Calculated properties

Q: What does ωB97M-V//PBE0-D3(BJ) give for the gas-phase reaction Mo(CO)5(PH3) → Mo(CO)5 + PH3 (remark: this method missed its lab check)?
A: The Gibbs free energy of reaction at 500 K and 1 bar is 63 kJ mol⁻¹ and the Gibbs free energy of reaction at 700 K and 1 bar is 33 kJ mol⁻¹.